Simulation summary

According to DFT (PBEsol), VCo4Ni3Si4 [Pm] has a unit cell dimension a of 4.921 Å, a b-axis length of 3.650 Å, a lattice parameter c of 7.174 Å and a lattice parameter β (conventional cell) of 93.61 degrees.